Simulation summary

Calculations on gaseous Zr(OiPr)4 (name: tetraisopropoxozirconium) with ωB97X-D3(BJ) yield a zero-point energy correction of 10.709 eV.
With ωB97X-D3(BJ), we obtain for gaseous Hf(NH2)2(NMe2)⁻ (singlet, anion of: diamido(dimethylamido)hafnium) a zero-point energy correction of 3.448 eV.
With ωB97X-D3(BJ), we obtain for gaseous NbOF3 (name: trifluorooxoniobium) a zero-point energy correction of 0.269 eV, a smallest harmonic wavenumber of 172 cm-1 and an ω_max (harmonic) of 1093 cm-1.
With ωB97X-D3(BJ), we obtain for gaseous HfCl3(OCH2CF3)⁺ (doublet, rearranged, cation of: trichloro(2,2,2-trifluoroethoxo)hafnium) a zero-point energy correction of 1.393 eV.
With ωB97X-D3(BJ), we obtain for gaseous AsFBr⁻ (singlet, anion of: bromofluoroarsenic) (remark: a ground state's spin is unsure) a zero-point energy correction of 0.061 eV.
Calculations on gaseous GeCl2(NEtMe)⁺ (singlet, cation of: dichloro(ethylmethylamido)germanium) with ωB97X-D3(BJ) (remark: the ion is at best metastable) yield a zero-point energy correction of 3.141 eV.
Calculations on gaseous GeMe3(NHtBu) (name: (tert-butylamino)trimethylgermane) with ωB97X-D3(BJ) yield a zero-point energy correction of 6.798 eV.
Calculations on gaseous Mo(allyl)2⁻ (quartet, anion of: bis(allyl)molybdenum) with ωB97X-D3(BJ) (remark: a ground state's spin is unsure) yield a zero-point energy correction of 3.709 eV.
Calculations on gaseous ZrCl4(py)⁺ (doublet, cation of: tetrachloro(pyridine)zirconium) with ωB97X-D3(BJ) yield a zero-point energy correction of 2.638 eV.
With ωB97X-D3(BJ), we obtain for gaseous SnMe3(Me-amd) (name: (N,N'-dimethylacetamidinato)trimethyltin) a zero-point energy correction of 6.547 eV.
Calculations on gaseous SeO(OH)2⁻ (doublet, in loosely held pieces, anion of: dihydroxooxoselenium) with ωB97X-D3(BJ) yield a zero-point energy correction of 0.822 eV, a smallest harmonic wavenumber of 58 cm-1 and an ω_max (harmonic) of 3690 cm-1.
With ωB97X-D3(BJ), we obtain for gaseous GeH3⁻ (singlet, anion of: germyl radical) a zero-point energy correction of 0.499 eV.
Calculations on gaseous NFBr2⁻ (doublet, much stretched, anion of: dibromofluoroamine) with ωB97X-D3(BJ) yield a zero-point energy correction of 0.139 eV.
With ωB97X-D3(BJ), we obtain for gaseous Zr(CH2SiMe3)Cl3⁻ (doublet, anion of: trichloro(trimethylsilylmethyl)zirconium) a zero-point energy correction of 3.804 eV.
With ωB97X-D3(BJ), we obtain for gaseous InH3(NHMe2)⁺ (doublet, in loosely held pieces, cation of: (dimethylamine)trihydridoindium) a zero-point energy correction of 3.215 eV.
Calculations on gaseous SnCl2(CO)⁺ (doublet, cation of: carbonyldichlorotin) with ωB97X-D3(BJ) yield a zero-point energy correction of 0.248 eV, a smallest harmonic wavenumber of 57 cm-1 and an ω_max (harmonic) of 2348 cm-1.
Calculations on gaseous In(AsH3) (name: (arsine)indium) with ωB97X-D3(BJ) yield a zero-point energy correction of 0.629 eV, a smallest harmonic wavenumber of 104 cm-1 and an ω_max (harmonic) of 2292 cm-1.
Calculations on gaseous HfCp(NH2)2 (name: diamido(cyclopentadienyl)hafnium) with ωB97X-D3(BJ) yield a zero-point energy correction of 3.614 eV.
Calculations on gaseous ZnPh (name: phenylzinc) with ωB97X-D3(BJ) yield a zero-point energy correction of 2.454 eV.
With ωB97X-D3(BJ), we obtain for gaseous Mo(iPr)F5⁺ (doublet, in loosely held pieces, cation of: pentafluoro(isopropyl)molybdenum) (remark: DFT may falsely share the charge between the ion's pieces) a zero-point energy correction of 2.902 eV.
With ωB97X-D3(BJ), we obtain for gaseous CdBr2 (name: cadmium dibromide) a zero-point energy correction of 0.042 eV.
Calculations on gaseous AlClBr2⁺ (doublet, cation of: dibromochloroaluminium) with ωB97X-D3(BJ) yield a zero-point energy correction of 0.106 eV.
With ωB97X-D3(BJ), we obtain for gaseous Mg(OAc)2 (name: bis(acetato)magnesium) a zero-point energy correction of 2.830 eV.
Calculations on gaseous ClO2⁻ (singlet, anion of: chlorine dioxide) with ωB97X-D3(BJ) yield a zero-point energy correction of 0.135 eV.